Calculated properties

We ran r2SCAN on InAs (Fm-3m) (at the lattice parameters of InSb) and found that its density of states within about 0.2 eV of the Fermi level is 0.715 states/eV per atom and its mean Fermi velocity is 7.040 10⁵ m/s.

As measured, unstrained SiC (cubic, F-43m) has a smallest direct gap of 6.0 eV (300 K). When 8H-SiC (ε_[11-20] = +0.75%, uniaxial) is calculated with optB86b-vdW, the calculated smallest direct gap is 2.882 eV.